Calculated properties

Task: estimate the LDA result for Mo$_2$WNbS$_8$ in Pmm2 (remark: doubtful).
Answer: N(E) within ~0.4 eV of E$_F$ 0.241 states/eV per atom

Q: What does PBEsol give for a V$_{In}^{0}$ center (next to 1 As and 3 P) in ordered InP$_{0.75}$As$_{0.25}$ in Amm2 (32-atom simulation cell)?
A: The calculated largest energy gap near the Fermi level is 0.260 eV and the calculated electronic gap between occupied and empty levels is 0.000 eV.